First-principles data

| Crystal | Space group | System | Theory | Remark | Theoretical bandgap energy [eV] |
|---|---|---|---|---|---|
| CsKCa₂Sb₂ | P4mm, #99 | lattice parameters set to CsKCa₂Bi₂ values | HSE06 | - | 1.91 |
| BiTe | Fm3̄m, #225 | (001) in-plane biaxial strain of -0.75% | HSE06 | - | 0.00 |
| Sc₂ZrO | P6₃/mmc, #194 | - | HSEsol | - | 0.00 |
| Ga4Al2N3AsP2 | R3 | +0.8% biaxial strain in the (0001) plane | rMS-RPBEl | - | 0.00 |
| SbSe₂ | C2/m, #12 | relaxed from C2 | HSE06+D3(BJ) | - | 1.20 |
| PdGeSe₄ | P2/m, #10 | (100) in-plane biaxial strain of +2% | r2SCAN+rVV10 | - | 0.00 |
| Cu₃BiS₄ | I4̄2m, #121 | - | HSE06 | - | 0.00 |
| Cs₂HfClBr₅ | I4mm, #107 | - | HSE06 | - | 4.49 |
| FeNi₃ | P4/mmm, #123 | - | PBEsol+SOC | not the ground state | 0.00 |
| α-TiAu | - | (110) in-plane biaxial strain of +3% | r2SCAN+rVV10 | - | 0.00 |
| CrAg₃Te₄ | P4̄3m, #215 | - | HSE06 | - | 0.00 |
| FeCo₃Au₃ | Cm, #8 | under uniaxial strain of +3% in the [100] direction, other dimensions fixed | HSE06 | - | 0.00 |
| Au5In | P4/mmm | - | r2SCAN+rVV10 | - | 0.00 |
| BaGe3O4 | P-62c | +1.6% biaxial strain in the (10-10) plane | GW (G₀W₀@HSE06) | - | 3.79 |
| TiCo₆Ge₆ | P6/mmm, #191 | under uniaxial strain of -2.25% in the [0001] direction | HSE06 | - | 0.00 |
| HfTi2Cr2N5 | R3m | R3m order with 20% unlike pairs | r²SCAN | - | 0.00 |
| BaYSe₂H | P4/mmm, #123 | - | PBEsol | - | 1.35 |
| CuBiO₂ | Immm, #71 | - | LDA | - | 0.67 |
| ordered Mg₀.₅Zn₀.₅Se | R3m, #160 | (101̄0) in-plane biaxial strain of +2.4% | sX-LDA | - | 2.21 |
| CaLa₂Ag₆ | P6/mmm, #191 | - | r2SCAN+SOC | - | 0.00 |
| Tl₂Te | P3̄m1, #164 | (0001) in-plane biaxial strain of +3% | HSE06 | - | 0.56 |
| CH₃Cl | P2₁/c, #14 | - | HISS+SOC | - | 7.68 |
| C₁₂H₁₈Cd₂Cl₄N₆Se₂ | P1̄, #2 | - | OFR2 | - | 2.73 |
| WNbO4 | I41md | - | PBEsol | - | 0.00 |
| Cs₂SiF₆ | Fm3̄m, #225 | - | HSE06 | - | 9.35 |
| NbCo4Al3 | I4/mmm | - | PBEsol+DMFT | - | 0.00 |
| C₁₈H₄Cl₄As₄S₄ | P1̄, #2 | - | r2SCAN+D3(BJ) | doubtful: the cells may differ in a second way, such as a distortion that only some of them made, so their differences needn't come from the stated change | 0.93 |
| Li₂SiWO₆ | R3̄, #148 | R3̄ ordering, 0% unlike pairs | TASK | - | 0.00 |
| Sr₃Sc₂HfO₉ | P3̄m1, #164 | - | vdW-DF2 | - | 0.00 |
| In₅GaAs₃Sb₃ | Pmm2, #25 | (100) in-plane biaxial strain of -0.75% | mBEEF | - | 0.00 |
| Pb2ZnHgTe4 | P2/m | at 4.5 GPa | GAM | - | 0.00 |
| Cu₂InAlS₂Se₂ | P1, #1 | under 3 GPa pressure | PBEsol | - | 0.67 |